DFT results

Q: What does r2SCAN+SOC give for ScAgZn$_2$ (Fm$\bar{3}$m, no. 225)?
A: The mean density of states in a window of roughly ±0.4 eV centred on E$_F$ is 0.355 states/eV per atom.